Task: estimate the r2SCAN result for a neutral Ca monovacancy (V_Ca) in hexagonal calcium palladium copper phosphide Ca2PdCuP2 (P-6m2, no. 187) (24-atom supercell).
Answer: mean outward shift of the defect site's first shell of neighbours -0.005 Å and largest shift of a host atom 0.100 Å

Task: estimate the r2SCAN result for a neutral Ru monovacancy (V_Ru) (next to 4 Al, 1 Ta and 3 Ti) in trigonal Ti-Ta-Ru-Al compound TiTa2Ru6Al3 (P-3m1, no. 164) (36-atom supercell).
Answer: mean outward shift of the defect site's first shell of neighbours -0.013 Å and largest shift of a host atom 0.057 Å

Q: What does r2SCAN give for a neutral C monovacancy (V_C) in hexagonal manganese gold carbide Mn2AuC (P6_3/mmc, no. 194) (32-atom supercell)?
A: The mean outward shift of the defect site's first shell of neighbours is 0.046 Å and the largest shift of a host atom is 0.064 Å.

Task: estimate the r2SCAN result for a neutral Sc-on-Y antisite defect (Sc_Y) (site 2 of 4) in monoclinic yttrium scandium selenide Y4ScSe7 (Cm, no. 8) (36-atom supercell).
Answer: mean outward shift of the defect site's first shell of neighbours -0.077 Å and largest shift of a host atom 0.108 Å

Q: What does r2SCAN give for a neutral Ti vacancy in Ti2Al2Hf2C5 (R-3m) (33-atom cell)?
A: The mean outward shift of the defect site's first shell of neighbours is 0.172 Å and the largest shift of a host atom is 0.186 Å.

Q: What does r2SCAN give for a neutral Co vacancy (site 3 of 4) in Ta2NbMoCo8 (P3m1) (36-atom cell)?
A: The mean outward shift of the defect site's first shell of neighbours is -0.065 Å and the largest shift of a host atom is 0.068 Å.

Q: What does r2SCAN give for a neutral Y monovacancy (V_Y) (14-fold site) in tetragonal Y-Au-Ag compound Y3Au2Ag (P4/mmm, no. 123) (24-atom supercell)?
A: The mean outward shift of the defect site's first shell of neighbours is 0.013 Å and the largest shift of a host atom is 0.519 Å.

Q: What does r2SCAN give for a neutral Tl monovacancy (V_Tl) in tetragonal Tl2HgSiSe4 (I-42m, no. 121) (32-atom supercell)?
A: The mean outward shift of the defect site's first shell of neighbours is -0.070 Å and the largest shift of a host atom is 0.471 Å.